tetragonal ordered GaP₀.₅As₀.₅ (space group P-4m2) by DFT (LDA) -> effective mass of electrons 0.07 mₑ